crystal & space group & case & theory & remark & result \\
\hline
AgLaSeTe & P2$_1$/c & I-on-Te substitution, 1 in every 8 substituted & HSE06 & - & computed widest gap near the Fermi level 1.181 eV; computed gap between filled and empty levels 0.000 eV \\
Co2ZnAl3 & P4/mmm & - & r²SCAN+rVV10 & - & volume 12.4 Å³ per atom \\
Fe$_6$V$_7$ (10$\bar{1}$1) & R$\bar{3}$m & film 11.9 angstroms in thickness & r2SCAN & doubtful & net moment 1.00 μB per atom \\
Pt$_3$PdCo$_8$Ni$_4$ & P3m1 & - & EAM (force field) & - & elastic constant C44 52.05 GPa; highest zone-centre vibration of the computed cell 296.9 cm⁻¹; energy of mixing from NiCo2Pd and NiCo2Pt in the P3m1 structure 10.01 meV/atom; Poisson's ratio (Hill average) 0.358; longitudinal speed of sound in a polycrystal 4.648 km/s; transverse speed of sound in a polycrystal 2.184 km/s \\
IrCuCl$_6$ & C2/m & neutral vacant Ir site, periodic cell with 32 atoms & rVV10 & - & density of states within about 0.4 eV of the Fermi level 0.869 states/eV per atom; spin polarisation near the Fermi level -28.42 %; net spin moment of the cell 6.297 μB; largest spin moment on one atom 0.567 μB \\
Sn$_3$TiS$_6$Se$_2$ & P3m1 & neutral vacant Se site (site 1 of 2), 36-atom cell, chemical potentials of the pure elements & HSE06+D3(BJ) & doubtful: it includes the strain energy of another functional's geometry & defect formation energy 1.72 eV \\
AgPd$_4$Ca$_5$ (110) & P4/mmm & film 9.9 angstroms in thickness & r2SCAN & - & work function 2.95 eV \\
Sr4RhAg2 & C2/m & - & r2SCAN & - & energy of formation -0.21 eV per atom \\